{"compound": "a-Si₃N₄ with an areal density of 4.3 per nm² for NH₂ and 4.3 per nm² for NH", "system": "reaction Ru(tmm)(CO)3 → RuC7H6O3(NH2)* (in which the surface's Si-N bond parts, with what it took from the surface in brackets; Ru(tmm)(CO)3 = tricarbonyl(trimethylenemethane)ruthenium), surface cell area 1.16 nm², p = 10 Pa", "method": "transition-state theory on r2SCAN+rVV10", "remark": "this method missed its lab check on sticking probabilities; its edge-sharing tetrahedra may be unusually reactive; one patch of a glass that a learned potential made; the slab has a lower form; with estimated vibrations", "log10 of the forward prefactor in s⁻¹ at 250 °C, with the adsorbed state as the initial state": 10.8, "log10 of the rate constant from the adsorbed state in s⁻¹ at 250 °C": -5.0}